DFT results

Within r2SCAN+SOC, the neutral point defect Znᵢ in tetragonal CaPt₂ZnSi (calcium platinum zinc silicide) in No. 129 (supercell of 30 atoms) is found to have a density of states within about 0.4 eV of the Fermi energy of 0.385 states/eV per atom.
Al substituting for Si (next to 10 Ni) in CoNi7Si2Ge2 in Pm (1 in 4) was studied in TM, where its density of states within about 0.4 eV of the Fermi energy equals 0.493 states/eV per atom.
Within HSE06+D3(BJ), the point defect As_S in trigonal TaPt₂SSe₅ in No. 156 (1 out of 4) is found to have a density of states within about 0.4 eV of the Fermi energy of 0.207 states/eV per atom.
Within r2SCAN, the point defect F_N (next to 3 Ta and 3 V) in hexagonal ordered Ta₀.₅Nb₀.₅VN₂ in No. 187 (1 out of 16) (remark: doubtful) is found to have a density of states within about 0.4 eV of the Fermi energy of 0.363 states/eV per atom, a spin polarisation in the vicinity of the Fermi level of 27.27 %, a net spin magnetisation per cell of 2.514 Bohr magnetons and a max. atomic spin moment ms of 1.356 Bohr magnetons.
Within r2SCAN+SOC, tetragonal MgAgZn₂Se₄ (magnesium silver zinc selenide) in No. 121 is found to have a density of states within about 0.4 eV of the Fermi energy of 0.500 states/eV per atom.
The point defect In_Mg in cubic MgRhPdZn intermetallic in No. 216 (1 out of 8) was studied in LDA (remark: doubtful), where its density of states within about 0.4 eV of the Fermi energy equals 0.242 states/eV per atom.
Sc substituting for Sr (4-fold site) in Sr9CaSi6 in C2/m (1 in 18) was studied in vdW-DF, where its density of states within about 0.4 eV of the Fermi energy equals 0.379 states/eV per atom.
Within HISS, the neutral point defect v_W in rhombohedral ordered W₁.₅Mo₁.₅Al in No. 155 (supercell of 32 atoms) is found to have a density of states within about 0.4 eV of the Fermi energy of 0.373 states/eV per atom.
Within rVV10, the point defect Pt_Pd (site 1 of 3) in orthorhombic Pd₄NiCuSn₂ intermetallic in No. 47 (25% Pt-doped) is found to have a density of states within about 0.4 eV of the Fermi energy of 0.398 states/eV per atom.
A neutral O interstitial in Fe2Co2PtNi3 in Pmm2 (32-atom cell) was studied in r2SCAN+rVV10, where its density of states within about 0.4 eV of the Fermi energy equals 0.605 states/eV per atom, its spin polarisation in the vicinity of the Fermi level equals -58.62 %, its net spin magnetisation per cell equals 49.46 Bohr magnetons and its max. atomic spin moment ms equals 3.220 Bohr magnetons.
Within PBEsol, cubic Ti₃Zn₃N (titanium zinc nitride) in No. 227 is found to have a density of states within about 0.4 eV of the Fermi energy of 0.716 states/eV per atom.
The point defect Zr_Nb in cubic BaNbO₃ (25% Zr-doped) was studied in LAK, where its density of states within about 0.4 eV of the Fermi energy equals 0.260 states/eV per atom.
monoclinic MoVPtWSe₈ in No. 3 was studied in PBEsol+SOC, where its density of states within about 0.4 eV of the Fermi energy equals 0.476 states/eV per atom.
The neutral point defect v_Cu (6-fold site) in cubic Cu₅Sn intermetallic in No. 216 (supercell of 24 atoms) was studied in r2SCAN, where its density of states within about 0.4 eV of the Fermi energy equals 0.386 states/eV per atom.
The point defect P_Te (next to 2 V and 1 Zr) in a sheet of Zr₂VS₄Te₂ (1 out of 6) was studied in PBEsol, where its density of states within about 0.4 eV of the Fermi energy equals 0.424 states/eV per atom, its spin polarisation in the vicinity of the Fermi level equals 41.99 %, its net spin magnetisation per cell equals 2.639 Bohr magnetons and its max. atomic spin moment ms equals 0.837 Bohr magnetons.
Within SOGGA, the point defect Ti_Ta (site 1 of 2) in rhombohedral Ta₄Nb₃C₇ (tantalum niobium carbide) in No. 166 (8.33% Ti-doped) is found to have a density of states within about 0.4 eV of the Fermi energy of 0.332 states/eV per atom.
Within GFN1-xTB (tight binding), Si substituting for Sn in SnGe9 in I-4m2 (1 in 5) is found to have a density of states within about 0.4 eV of the Fermi energy of 0.073 states/eV per atom.
SrScSb in I4/mmm was studied in r2SCAN+SOC, where its density of states within about 0.4 eV of the Fermi energy equals 1.013 states/eV per atom.
The point defect Cu_Pt in fluorite-type PtSn₂ (1 out of 8) was studied in r2SCAN+SOC, where its density of states within about 0.4 eV of the Fermi energy equals 0.342 states/eV per atom.
Within WC, the point defect Sr_Nb in A15 Nb₃Ir (1 out of 24) is found to have a density of states within about 0.4 eV of the Fermi energy of 0.768 states/eV per atom.
The neutral point defect v_Mn (6-fold site) in cubic Mn₇CdO₁₂ (manganese cadmium oxide) in No. 204 (supercell of 40 atoms) was studied in PBEsol+U, where its density of states within about 0.4 eV of the Fermi energy equals 0.161 states/eV per atom, its spin polarisation in the vicinity of the Fermi level equals 99.85 %, its net spin magnetisation per cell equals 47 Bohr magnetons and its max. atomic spin moment ms equals 3.921 Bohr magnetons.
Within r2SCAN+SOC, the neutral point defect v_Se (site 4 of 4) in trigonal PtSeTe in No. 156 (supercell of 36 atoms) is found to have a density of states within about 0.4 eV of the Fermi energy of 0.358 states/eV per atom.
Within PBEsol, alpha-iron disilicide is found to have a density of states within about 0.4 eV of the Fermi energy of 0.409 states/eV per atom.
Within HSE06, the neutral point defect v_Ti (site 1 of 3) in monoclinic TaTi₅O₁₂ (tantalum titanium oxide) in No. 12 (supercell of 36 atoms) (remark: doubtful: the run may have ended in a false, metastable or unconverged electronic or spin state) is found to have a density of states within about 0.4 eV of the Fermi energy of 0.266 states/eV per atom.
Within HSE06, the neutral point defect v_Al in orthorhombic LaTi₂AlO₆ (lanthanum titanium aluminum oxide) in No. 26 (supercell of 40 atoms) is found to have a density of states within about 0.4 eV of the Fermi energy of 0.208 states/eV per atom.
Within r2SCAN+SOC, the neutral point defect v_Si (site 2 of 3) in tetragonal La₂Pt₃AgSi₄ (lanthanum platinum silver silicide) in No. 115 (supercell of 40 atoms) is found to have a density of states within about 0.4 eV of the Fermi energy of 0.452 states/eV per atom.
tetragonal Ni₅AlAs (nickel aluminum arsenide) in No. 123 was studied in LDA, where its density of states within about 0.4 eV of the Fermi energy equals 0.380 states/eV per atom.
Pt substituting for W in D019 WIr3 in P63/mmc (1 in 6) was studied in PBEsol, where its density of states within about 0.4 eV of the Fermi energy equals 0.701 states/eV per atom.
Within r2SCAN, Ca substituting for Mg in Mg3Ir2CuIn3 in P-62m (1 in 9) is found to have a density of states within about 0.4 eV of the Fermi energy of 0.395 states/eV per atom.
The point defect Pt_Pd in monoclinic PdSn₄ intermetallic in No. 12 (1 out of 6) was studied in PBEsol, where its density of states within about 0.4 eV of the Fermi energy equals 0.449 states/eV per atom.
Within HSE12s, monoclinic MoPt₄ intermetallic in No. 12 is found to have a density of states within about 0.4 eV of the Fermi energy of 0.668 states/eV per atom.
Within r2SCAN+SOC, tetragonal CaHf₂Ir₂ intermetallic in No. 139 is found to have a density of states within about 0.4 eV of the Fermi energy of 0.561 states/eV per atom.